First-principles data

Al, (10-11) film, about 11 Å thick, with Cu for the outermost Al by BEEF-vdW -> vacuum work function 4.49 eV